Computed values

r2SCAN predicts that rhombohedral ZrNi4Ga3 (space group R-3m, no. 166) has a formation energy of -0.43 eV/atom. HSE06 predicts that rhombohedral Li2NiCoF6 (space group R3, no. 146) has a calculated band gap of 5.18 eV.